Simulation summary

optB88-vdW run on pyrope garnet Mg3Al2Si3O12 finished: lattice constant a = 11.522 Å; vs experiment: a = 11.459 Å (garnet, 298 K, X-ray diffraction)